Computed values

At the HSE06 level, YAl3O6 [R-3] shows a volume of 10.4 Å³/atom.
At the MACE-MPA-0 (machine-learned potential) level, ordered CuAl0.5Ga0.5S0.5Se1.5 [#1] shows a volume of 21.6 Å³/atom.